First-principles data

A neutral O interstitial in Y3Ni2AuIn3 (P31m) (27-atom cell) was studied in DFT-r2SCAN, where its N(E) within ~0.4 eV of EF equals 0.550 states/eV per atom.

Pd3V(0001) surface (P63/mmc) (8.8-Å-thick slab) was studied in DFT (LDA), where its theoretical energy band gap equals 0.00 eV.

In2ScY2(100) surface (P4/mbm) (15.6-Å-thick slab) was studied in DFT-HSE06, where its theoretical energy band gap equals 0.00 eV.

MgSb2Sr2 (Cmc21) was studied in DFT-PBEsol, where its effective mass of electrons equals 0.28 m0.

Within DFT-PBEsol, K2SrCd2O4 (C2/m) is found to have a cell volume per atom of 18.4 Å^3/atom.

GeIn4SSb2 (Fmm2) was studied in r²SCAN+D3(BJ)-ATM (remark: doubtful: so small a gap may close between the k-points), where its theoretical energy band gap equals 0.02 eV.

Within DFT-r2SCAN, IrPtSi2Sr2 (P-4m2) (remark: doubtful: the cell and its end members may not have kept one structure) is found to have a mixing enthalpy with respect to P4/nmm SrIrSi and P4/nmm SrPtSi of -4.113 meV per atom.

A neutral aluminum vacancy defect (VAl) (10-fold site) in Al8EuFe4 (I4/mmm) (26-atom supercell, referenced to the pure elements) was studied in DFT-PBEsol, where its formation enthalpy equals 2.71 eV.

Within DFT-PBEsol, the (100) surface of Fe3Al4 (I4/mmm) (7.4 Å film) is found to have an E_vac − EF of 4.13 eV.

A two-dimensional (2D) nanosheet of Cr2MnO8 (P-3) (1-layer) was studied in PBEsol+DMFT, where its theoretical energy band gap equals 1.86 eV.

The (100) surface of RhCo (I41/amd) (3.6 Å film) was studied in DFT (LDA), where its N(E) within ~0.2 eV of EF equals 1.927 states/eV per atom, its DOS spin polarization near EF equals -23.15 % and its max. atomic spin moment ms equals 1.879 Bohr magnetons.

Within DFT-r2SCAN, MoN3Zr2 (C2/m) is found to have a lattice parameter a of 12.34 angstrom, a unit-cell parameter b of 3.069 angstrom, a length of lattice vector c of 7.663 angstrom, a crystal density of 7.865 g/cm^3, an average nearest-neighbor distance of 2.216 angstrom and a ∠(a, c) of the conventional cell of 111.2 °.

Within DFT-HSE06, BaS3Sn(001) surface (Pnma) (14.5-Å-thick slab) is found to have an electron affinity χ of 3.42 eV.

Within DFT-r2SCAN, CdMgTe2(110) surface (Pmc21) (7.9-Å-thick slab) is found to have an electron affinity χ of 3.44 eV.

Within DFT-r2SCAN, a neutral Al vacancy (site 2 of 2) in BaAl4O7 (C2/c) (48-atom cell, from the pure elements) is found to have a formation enthalpy of 13.55 eV.

A two-dimensional (2D) nanosheet of SSb4Te5 (Cm) (3-layer-thick film) was studied in HSE06+D3, where its theoretical smallest direct gap equals 0.336 eV.

Within optB86b-vdW, an arsenic substitutional on selenium (AsSe) (site 2 of 5) in S3Se5Sn2Zr2 (P3m1) (1 in every 20 substituted) (remark: doubtful: the moment doesn't fit the electron count, so bands are partly filled on this k-mesh) is found to have a M_tot per cell of 0.556 Bohr magnetons and a max. atomic spin moment ms of 0.084 Bohr magnetons.

A neutral hydrogen interstitial (H(i)) in Hf2S8SnTi (P3m1) (36-atom host supercell) was studied in r²SCAN+D3(BJ), where its displacement d_max of the most displaced host atom equals 0.239 angstrom.

C2GaGeTa4 (P-6m2) was studied in SOGGA (remark: doubtful: it includes the strain energy of another functional's geometry), where its formation energy equals -0.58 eV atom⁻¹.

Within HSEsol, a (100) film of YPd2Si2 (about 8 Å thick) is found to have an E_vac − EF of 4.39 eV.

Na2CuCaYS4 (P-42m) was studied in DFT-r2SCAN (remark: doubtful: the cell and its end members may not have kept one structure), where its mixing enthalpy with respect to P-43m Na3CaYS4 and P-43m Cu3CaYS4 equals -21.99 meV per atom.

Within PET-OMat-S (machine-learned potential), Fe2Ir(001) surface (Cmcm) (10.1-Å-thick slab) (remark: not the ground state) is found to have a surface energy γ of 2.10 J m⁻².

Within HISS+SOC, ClLuMoO4(001) surface (P-1) (13.0-Å-thick slab) is found to have an electron affinity χ of 5.25 eV.

Within SCAN+rVV10, Al3BN2P2 (P3m1) is found to have a N(E) within ~0.2 eV of EF of 0.034 states/eV per atom.

A neutral silicon vacancy defect (VSi) (site 11 of 15) in Si15Sn (P3m1) (in the tin-rich limit, using a cell of 64 atoms) was studied in MACE-MPA-0 (machine-learned potential) (remark: doubtful: the cells may differ in a second way, such as a distortion that only some of them made, so their differences needn't come from the stated change), where its formation enthalpy equals 2.96 eV.

Within r²SCAN+rVV10, a carbon substitutional on nitrogen (CN) (site 2 of 3) in Hf3N7Zr4 (R3) (1 in every 14 substituted) is found to have a N(E) within ~0.4 eV of EF of 0.311 states/eV per atom.

Au2Ni6Pb5Sn7 (Pm) was studied in DFT-HSE06, where its theoretical energy band gap equals 0.00 eV.

Within HSEsol, a gallium substitutional on germanium (GaGe) in A15 Cr3Ge (25% Ga substitution) is found to have a N(E) within ~0.4 eV of EF of 0.516 states/eV per atom.

Within PET-OMat-S (machine-learned potential), Cl6Mn2Pb (P-31m) is found to have a bulk elastic modulus of 34 GPa.

Within HSEsol, Br4Cu2Zn(101) surface (I-42m) (10.0-Å-thick slab) is found to have an electron affinity χ of 3.47 eV.

A silver substitutional on calcium (AgCa) in Ca2O4Sn (Pbam) (1 in every 8 substituted) was studied in DFT-r2SCAN, where its substitution energy equals 6.85 eV.

Within DFT-HSE06, an arsenic substitutional on selenium (AsSe) in H2HfSe (R3m) (1 in every 16 substituted) (remark: doubtful: it includes the strain energy of another functional's geometry) is found to have a substitution energy of 1.82 eV.